DFT results

amorphous In-Ga-Zn oxide (In:Ga:Zn = 2:1:2), metal atom (of those within 4 Å) whose 1s level changes most at an O vacancy (charge +2) by HSE06 on r²SCAN geometries (remark: such values missed their lab check; a learned potential made the glass; some sites include a lasting rearrangement of the glass) → size of the quadrupole coupling C_Q of ⁷¹Ga (mean over 4 sites where that is Ga) 23.6 MHz, size of the quadrupole coupling C_Q of ⁷¹Ga (lowest of 4 sites where that is Ga) 18.6 MHz, size of the quadrupole coupling C_Q of ⁷¹Ga (highest of 4 sites where that is Ga) 36.4 MHz, scatter (1σ) of the size of the quadrupole coupling C_Q of ⁷¹Ga (over 4 sites where that is Ga) 8.6 MHz
amorphous In-Ga-Zn oxide (In:Ga:Zn = 3:1:1), metal atom (of those within 4 Å) whose 1s level changes most at interstitial H (charge +1) by r2SCAN meta-GGA (remark: such values missed their lab check; a learned potential made the glass) → size of the quadrupole coupling C_Q of ⁷¹Ga (mean over 4 sites where that is Ga) 20.8 MHz, size of the quadrupole coupling C_Q of ⁷¹Ga (lowest of 4 sites where that is Ga) 16.1 MHz, size of the quadrupole coupling C_Q of ⁷¹Ga (highest of 4 sites where that is Ga) 26.6 MHz, scatter (1σ) of the size of the quadrupole coupling C_Q of ⁷¹Ga (over 4 sites where that is Ga) 4.4 MHz
non-crystalline In–Ga–Zn oxide with [In]:[Ga]:[Zn] = 1:2:1, metal atom (of those within 4 Å) whose 1s level changes most at an O vacancy (charge +2) by r2SCAN meta-GGA (remark: such values missed their lab check; a learned potential made the glass; some sites aren't minima in HSE06; some sites include a lasting rearrangement of the glass) → size of the quadrupole coupling C_Q of ⁷¹Ga (mean over 16 sites where that is Ga) 29.0 MHz, size of the quadrupole coupling C_Q of ⁷¹Ga (lowest of 16 sites where that is Ga) 9.5 MHz, size of the quadrupole coupling C_Q of ⁷¹Ga (highest of 16 sites where that is Ga) 55.1 MHz, scatter (1σ) of the size of the quadrupole coupling C_Q of ⁷¹Ga (over 16 sites where that is Ga) 13.4 MHz, size of the quadrupole coupling C_Q of ⁷¹Ga (mean over the 12 sites where it's bonded to 4 O) 28.6 MHz, size of the quadrupole coupling C_Q of ⁷¹Ga (mean over the 3 sites where it's bonded to 5 O) 21.9 MHz
amorphous gallium-zinc oxide (1:1 Ga:Zn), nearest metal to an H on metal at an O vacancy holding two H (charge +2) by HSE06 on r²SCAN geometries (remark: such values missed their lab check; a learned potential made the glass; some sites include a lasting rearrangement of the glass) → size of the quadrupole coupling C_Q of ⁷¹Ga (mean over 7 sites where that is Ga) 17.2 MHz, size of the quadrupole coupling C_Q of ⁷¹Ga (lowest of 7 sites where that is Ga) 10.8 MHz, size of the quadrupole coupling C_Q of ⁷¹Ga (highest of 7 sites where that is Ga) 26.7 MHz, scatter (1σ) of the size of the quadrupole coupling C_Q of ⁷¹Ga (over 7 sites where that is Ga) 5.5 MHz
non-crystalline In–Ga–Zn oxide with [In]:[Ga]:[Zn] = 1:3:2, nearest metal to an H on metal at an O vacancy holding one H (charge +1) by r2SCAN meta-GGA (remark: such values missed their lab check; a learned potential made the glass; some sites include a lasting rearrangement of the glass) → size of the quadrupole coupling C_Q of ⁷¹Ga (mean over 18 sites where that is Ga) 17.6 MHz, size of the quadrupole coupling C_Q of ⁷¹Ga (lowest of 18 sites where that is Ga) 7.9 MHz, size of the quadrupole coupling C_Q of ⁷¹Ga (highest of 18 sites where that is Ga) 26.6 MHz, scatter (1σ) of the size of the quadrupole coupling C_Q of ⁷¹Ga (over 18 sites where that is Ga) 5.0 MHz, size of the quadrupole coupling C_Q of ⁷¹Ga (mean over the 14 sites where it's bonded to 3 O and 1 H) 17.4 MHz